B2 HfPd(211) surface / DFT-r2SCAN / vacuum work function: 3.79 eV